1. Nb6In3C4 (space group P6_3/mmc, no. 194): r2SCAN formation enthalpy -0.53 eV per atom
2. Sc3Rh4Al (space group R-3m, no. 166): r2SCAN formation enthalpy -1.10 eV per atom
3. Ti4Mo3Co (space group R-3m, no. 166): r2SCAN formation enthalpy -0.09 eV per atom
4. Co9Ge2Si (space group Immm, no. 71): r2SCAN formation enthalpy -0.09 eV per atom
5. Ba(N3)2 (space group Fddd, no. 70): HSE06 formation enthalpy -0.11 eV per atom [measured: Ba(N3)2 (P21/m): formation enthalpy = -22 kJ/mol]
6. Ac4Be3O9 (space group Aem2, no. 39): r2SCAN formation enthalpy -3.34 eV per atom
7. 3R-AgNiO2 (space group R-3m, no. 166): r2SCAN formation enthalpy -0.80 eV per atom
8. Rb2Si4O9 (space group P63/m): r2SCAN+rVV10 formation enthalpy -2.90 eV per atom [measured: Rb2Si4O9 (phase not stated): formation enthalpy = -980.8 kcal/mol, or -2.835 eV/atom (single crystal, 298 K)]